r²SCAN gives the (11-28) facet of hexagonal strontium monoxide (SrO) [P63/mmc, No. 194] (remark: on (11−28), C next to Sr, H to O and Sr) a r2SCAN activation energy for CH4 dissociation from the gas phase of 0.38 eV, a r²SCAN barrier height ΔE‡ for dissociating adsorbed CH4 of 0.58 eV and a r2SCAN saddle-point energy for CH4 dissociation of 0.38 eV.